Simulation summary

crystal	space group	method	mass per unit volume [g cm⁻³]	ΔE vs. competing phases [meV per atom]	crystal binding energy relative to isolated atoms [eV atom⁻¹]	DOS(EF) [per eV per atom]
tetragonal W3OsAl2Si6	P4/mmm, tetragonal	DFT (r2SCAN)	9.86	25	5.97	0.10
orthorhombic Li5Pb6	Immm, orthorhombic	r2SCAN+rVV10	8.42	22	2.69	0.35